According to SevenNet-0 (machine-learned potential), Sn₃GeSi₂N₈ [Pm, monoclinic] has a lowest zone-center optical phonon frequency (negative if imaginary) of 74.94 cm^-1.
According to MACE-MPA-0 (machine-learned potential), TiTaNb₅N₇ [Cm, monoclinic] has a lowest zone-center optical phonon frequency (negative if imaginary) of 46.31 cm^-1.
At the PET-OMAD-S (machine-learned potential) level, a freestanding sheet of GeI₂ shows a lowest zone-center optical phonon frequency (negative if imaginary) of 76.84 cm^-1.
According to Tersoff (force field), Ge₃Si₇ [R3m, rhombohedral] has a lowest zone-center optical phonon frequency (negative if imaginary) of 69.00 cm^-1.
According to LDA, Ti₂Ag [I4/mmm, tetragonal] (+3% strain along [110], no Poisson relaxation) has a lowest zone-center optical phonon frequency (negative if imaginary) of 123.8 cm^-1.
At the SevenNet-0 (machine-learned potential) level, In2GeS [R3m] shows a lowest zone-center optical phonon frequency (negative if imaginary) of 41.63 cm^-1.
At the GGA-PBEsol level, GeSiO₄ [Cmmm, orthorhombic] (under uniaxial strain of -1.2% in the [001] direction) shows a lowest zone-center optical phonon frequency (negative if imaginary) of 176.9 cm^-1.
At the PET-MAD-S 1.6 (machine-learned potential) level, ZnLa₄HgSe₈ [I-4, tetragonal] shows a lowest zone-center optical phonon frequency (negative if imaginary) of 14.41 cm^-1.
At the PET-OMAD-S (machine-learned potential) level, Al₂NP [P3m1, trigonal] shows a lowest zone-center optical phonon frequency (negative if imaginary) of 144.4 cm^-1.
At the r²SCAN level, WRu [P4/mmm] shows a lowest zone-center optical phonon frequency (negative if imaginary) of 141.7 cm^-1.
According to SevenNet-0+D3(BJ) (machine-learned potential), HfSiO₄ [I4₁/a, tetragonal] (in the HfGeO₄ lattice) has a lowest zone-center optical phonon frequency (negative if imaginary) of 121.3 cm^-1.
At the PET-OMAD-S (machine-learned potential) level, a sheet of NbSSe (+1.5% biaxial strain in its plane) shows a lowest zone-center optical phonon frequency (negative if imaginary) of 158.8 cm^-1.
According to GGA-PBEsol, Be₄TeO₇ [F-43m, cubic] has a lowest zone-center optical phonon frequency (negative if imaginary) of 161.7 cm^-1, a mean electronic dielectric constant ε∞ of 3.389, a mean long-wavelength refractive index of 1.841 and a birefringence (ne − no) of 0.000.
According to r²SCAN, Ga₅AlN₆ [R3, rhombohedral] has a lowest zone-center optical phonon frequency (negative if imaginary) of 150.1 cm^-1, a mean electronic dielectric constant ε∞ of 5.180, a mean long-wavelength refractive index of 2.276 and a birefringence (ne − no) of 0.035.
At the GGA-PBEsol level, MoSi2-type Hf₂Cu (under uniaxial strain of +1.2% in the [001] direction) shows a lowest zone-center optical phonon frequency (negative if imaginary) of 124.6 cm^-1.
At the revPBE level, anatase TiO2 [I41/amd] (+2% uniaxial strain along [001]) shows a lowest zone-center optical phonon frequency (negative if imaginary) of 107.8 cm^-1.
According to GGA-PBE, a freestanding sheet of CaH₂O₂ has a lowest zone-center optical phonon frequency (negative if imaginary) of 233.4 cm^-1.
At the r²SCAN level, ZrAl [P4/mmm, tetragonal] shows a lowest zone-center optical phonon frequency (negative if imaginary) of 243.2 cm^-1.
At the MACE-MPA-0 (machine-learned potential) level, PbTiS₄ [Cmmm, orthorhombic] shows a lowest zone-center optical phonon frequency (negative if imaginary) of -62.81 cm^-1.
According to GGA-PBE, a freestanding sheet of InTe (in the InSe lattice) has a lowest zone-center optical phonon frequency (negative if imaginary) of 31.11 cm^-1.
According to GGA-PBEsol, Nowotny–Juza LiZnP (+1% strain along [001], no Poisson relaxation) has a lowest zone-center optical phonon frequency (negative if imaginary) of 232.6 cm^-1, a mean electronic dielectric constant ε∞ of 10.05 and a mean long-wavelength refractive index of 3.170.
According to MACE-MPA-0 (machine-learned potential), PtCdS₂ [P4/mmm, tetragonal] has a lowest zone-center optical phonon frequency (negative if imaginary) of -69.06 cm^-1.
According to GGA-PBE, wurtzite LiBr [P6₃mc, hexagonal] has a lowest zone-center optical phonon frequency (negative if imaginary) of 44.38 cm^-1.
At the SevenNet-0 (machine-learned potential) level, W₃Mo₂C₅ [Cm, monoclinic] shows a lowest zone-center optical phonon frequency (negative if imaginary) of 84.94 cm^-1.